Simulation summary

Y2PbSi (space group Amm2, No. 38) (on the lattice of Y2SiGe) was studied in HSE06, where its theoretical energy gap equals 0.00 eV.
LiAgScAlSe4 (space group Ama2) was studied in PET-MAD-S 1.6 (machine-learned potential), where its enthalpy of formation equals -1.12 eV atom⁻¹.
RbOsOBr4 (space group C2/m, No. 12) was studied in TASK (remark: doubtful: the average over energy may be far from the value at the Fermi level itself, and can even change the other way), where its density of states within about 0.2 eV of the Fermi energy equals 0.848 states/eV per atom.
Within CHGNet 0.3.0 (machine-learned potential), Ti6C2O (space group P42/mnm, No. 136) (remark: without LO-TO splitting) is found to have an ω_max(Γ) of 518 cm⁻¹.
Within GGA-PBEsol, La2Pd3CuSi4 (space group P-4m2, No. 115) (remark: doubtful) is found to have a density of states within about 0.2 eV of the Fermi energy of 0.475 states/eV per atom.
Within GGA-PBEsol, Mg2AuInS4 (space group I-42m, No. 121) (+3% biaxial strain in the (001) plane) is found to have a volume of 23.2 Å^3/atom.
VPtGa (space group Cmcm, No. 63) (-4.5% uniaxial strain along [010], other dimensions held) was studied in GGA-PBEsol (remark: doubtful), where its E(ε) − E(0) equals 32.00 meV atom⁻¹.
Within GLLB-SC, CdHgZn2S4 (space group I-42m, No. 121) is found to have an electron effective mass of 0.15 m₀.
UNi2Ge2 (space group I4/mmm, No. 139) was studied in GGA-PBEsol (remark: not the ground state; doubtful), where its density of states within about 0.2 eV of the Fermi energy equals 1.797 states/eV per atom and its largest single-site spin moment (m_max) equals 1.668 μ_B.
Tl4WO5 (space group I4, No. 79) was studied in GGA-PBEsol, where its lowest zone-center optical phonon frequency (negative if imaginary) equals 37.45 cm⁻¹, its direction-averaged optical dielectric constant equals 8.400, its n_∞ (orientational average) equals 2.898 and its refractive index difference n_e − n_o equals -0.055.
Sr2LaTaO6 (space group C2/m) was studied in HSE06, where its volume equals 15.1 Å^3/atom.
Within rev-vdW-DF2, NS3F (space group Pc, No. 7) is found to have a volume of 20.0 Å^3/atom.
Hf5Al2N3 (space group R-3m, No. 166) (+1% uniaxial strain along [11-20], other dimensions held) was studied in PET-MAD-S 1.6 (machine-learned potential), where its E(ε) − E(0) equals 1.357 meV atom⁻¹ and its σ_uniaxial (tensile > 0) equals 2.938 GPa.
Within HSE06, HfPd2Se6 (space group C2/m, No. 12) (+2% biaxial strain in the (010) plane) is found to have a theoretical energy gap of 0.52 eV.
Pd2Si5GeP4 (space group P1, No. 1) (-4.5% uniaxial strain along [010], other dimensions held) was studied in HSE06, where its mean nearest-neighbour distance equals 2.257 angstrom, its shortest Si–neighbor distance in the first coordination shell equals 2.203 angstrom and its longest center-to-vertex distance in the Si coordination polyhedron equals 2.435 angstrom.
Within LDA, Mg5NiIn (space group P4/mmm, No. 123) (+1.5% biaxial strain in the (001) plane) is found to have a theoretical energy gap of 0.00 eV.
Within PET-MAD-S 1.6 (machine-learned potential), Na2HgSiSe3Te (space group Cm, No. 8) is found to have a lowest zone-center optical phonon frequency (negative if imaginary) of 35.11 cm⁻¹.
Within GGA-PBEsol, BaCa2Al2Ga2 (space group R-3m, No. 166) is found to have a density of states within about 0.2 eV of the Fermi energy of 0.561 states/eV per atom.
Within r²SCAN, Mn2Pt3Ni3 (space group P1, No. 1) (remark: doubtful: it includes the strain energy of another functional's geometry) is found to have an enthalpy of formation of -0.15 eV atom⁻¹.
Within GGA-PBEsol, ordered Sn0.75Si0.25O2 (space group I-42m, No. 121) (on the lattice of Zr3SiO8) (remark: doubtful) is found to have a hole effective mass (harmonic mean over directions) of 4.712 m₀.
Within r²SCAN, SrPbCu4O6 (space group C2/m, No. 12) is found to have a shortest Sr–neighbor distance in the first coordination shell of 2.634 angstrom and a longest center-to-vertex distance in the Sr coordination polyhedron of 2.650 angstrom.
Within GGA-PBEsol, Sc3AlTe6 (space group R-3) is found to have an enthalpy of formation of -0.99 eV atom⁻¹.
LaTaN2O (space group Fmmm) was studied in HSE06, where its longest center-to-vertex distance in the Ta coordination polyhedron equals 2.061 angstrom.
TaV3B4 (space group Cm, No. 8) (Imm2 order) was studied in r²SCAN, where its theoretical energy gap equals 0.00 eV.